Computed values

We ran PBEsol on tetragonal intermetallic PtCu₂Al [I4̄m2, No. 119] and found that its bulk modulus is 187 GPa.

We ran BEEF-vdW on a calcium substitutional on lanthanum (CaLa) in monoclinic lanthanum manganese fluoride (LaMnF₅) [C2/c, No. 15] (substitution level 1/4) (remark: not the ground state) and found that its net spin moment of the cell is 19 μB and its largest spin moment on one atom is 4.384 μB.

When an iridium substitutional on platinum (IrPt) in cubic intermetallic Pt₂Al [Fm3̄m, No. 225] (substitution level 1/16) is calculated with r²SCAN+SOC (remark: doubtful: it includes the strain energy of another functional's geometry), the substitution energy is 1.02 eV.

When a carbon substitutional on nitrogen (CN) in hexagonal Ti₄InGeN₂ [P6̄m2, No. 187] (substitution level 1/8) is calculated with PBEsol, the density of states within about 0.4 eV of the Fermi level is 0.507 states/eV per atom.

We ran r²SCAN on a (112̄0)-oriented surface of hexagonal Lu₂O₂Se [P6₃/mmc, No. 194] (3.7 Å thin film) and found that its electron affinity is 3.07 eV.

We ran r²SCAN on a (010)-oriented surface of orthorhombic Ti₃Ir₂CuGaAl₂ [Amm2, No. 38] (18.6 Å thin film) and found that its surface energy is 2.53 J/m2.

When a (110)-oriented surface of tetragonal intermetallic Zr₂NbBi [P4/mmm, No. 123] (7.8 Å thin film) is calculated with PBEsol, the work function is 4.10 eV.

We ran LDA on a (110)-oriented surface of tetragonal intermetallic Fe₂Pd₃Au [P4/mmm, No. 123] (7.7 Å thin film) (remark: doubtful: it includes the strain energy of another functional's geometry) and found that its surface energy is 2.25 J/m2.